First-principles data

N at the O position next to a Si antisite on the Hf site in hafnon (hafnium(IV) silicate) (lowest-energy configuration for each charge state) was studied in HSE06 (remark: the supercell may bias an open shell's anisotropy; it may have changed its form; a charge isn't stable at this strain; not checked against measurements), where its transition level above the valence band top at a hydrostatic volume change of +1.5% (+1/0) equals 2.461 eV and its transition level above the valence band top at +2% biaxial strain in the (001) plane (+1/0) equals 2.565 eV.
Within HSE06, P at the Se position in zinc-blende ZnSe [F$\bar{4}$3m] (lowest-energy configuration for each charge state) (remark: a charge isn't stable at this strain; not checked against measurements) is found to have a transition level above the valence band top at a hydrostatic volume change of +1.5% (+1/0) of 0.476 eV, a transition level above the valence band top at +2% biaxial strain in the (001) plane in the most favourable orientation (+1/0) of 0.426 eV and a transition level above the valence band top at +1% strain under uniaxial stress along [110] in the most favourable orientation (+1/0) of 0.382 eV.
Within HSE06, a C antisite on the Si site next to a C antisite on the Si site in 3C-carborundum (lowest-energy configuration for each charge state) (remark: not checked against measurements) is found to have a transition level above the valence band top at a hydrostatic volume change of +1.5% (+2/+1) of 0.206 eV, a transition level above the valence band top at +2% biaxial strain in the (001) plane in the most favourable orientation (+2/+1) of 0.075 eV, a transition level above the valence band top at -1% strain under uniaxial stress along [110] in the most favourable orientation (+2/+1) of 0.114 eV and a transition level above the valence band top at +1% strain under uniaxial stress along [110] in the most favourable orientation (+2/+1) of 0.176 eV.